Calculated properties

- clean (110) surface of tungsten, bis(cyclopentadienyl)dihydridomolybdenum adsorbed on a full inhibitor layer of aniline (bound by aniline → C6H6N* + ½ H2; 2.7 per nm²), 10 Pa gas pressure, 1.48 nm² cell: transition-state theory on r2SCAN+rVV10 (remark: not checked against measurements; with estimated vibrations) log10 of the equilibrium fractional coverage of the molecular (non-dissociated) precursor state at 250 °C, ignoring its reactions -5.2
- bare (100) face of TiN, reaction Ru(tmm)(CO)3 → Ru(tmm)(CO)2* + CO* (Ru(tmm)(CO)3 = tricarbonyl(trimethylenemethane)ruthenium) at a full inhibitor layer of diethyl sulfide (bound by Et2S → C2H5S* + C2H5*; 2.2 per nm²), cell footprint 1.78 nm²: optB88-vdW//r2SCAN+rVV10 (remark: not checked against measurements; other bonds change too) adsorbed-product state energy with respect to the isolated reactants -0.14 eV
- amorphous HfO2 with 6.7×10¹⁴ OH/cm², reaction O-H* + Hf(MeCp)2Me(OMe) → O-Hf(MeCp)2Me* + MeOH (Hf(MeCp)2Me(OMe) = methoxo(methyl)bis(methylcyclopentadienyl)hafnium) at a full inhibitor layer of ethanol (bound by EtOH + OH* → C2H5O* + H2O; 5.9 per nm²), 10 Pa gas pressure, 1.19 nm² cell: transition-state theory on ωB97M-V//r2SCAN+rVV10 (remark: not checked against measurements; a surface atom is drawn up, over an unknown barrier; one patch of a glass that a learned potential made; the separated products may be too high; with estimated vibrations) Arrhenius-form activation energy for release of the gaseous product from the surface at 250 °C 0.40 eV, log10 of the rate coefficient for desorption of the gaseous product in s⁻¹ at 250 °C 11.9
- bare Ru(0001), reaction HfCl4 → HfCl3* + Cl* at a full inhibitor layer of butyltrihydroxysilane (bound by Si(nBu)(OH)3 → SiC4H11O3* + ½ H2; 5.1 per nm²), 1.57 nm² cell: optB88-vdW//r2SCAN+rVV10 (remark: not checked against measurements; the inhibitors move aside, over an unknown barrier; the top may be a constrained point on the way into the layer; the top of the way in, as none of the reaction's own was located) TS energy relative to separated reactants 0.03 eV, ΔETS, inhibited minus uninhibited surface, each at its best site 2.27 eV